## BaCu3O4 (Cmmm), Li substituting for Cu (site 1 of 2), 8.33% Li
PBEsol+DMFT results
largest lasting moment of a d shell in the paramagnet: 0.642 μB
largest instantaneous moment of a d shell: 0.914 μB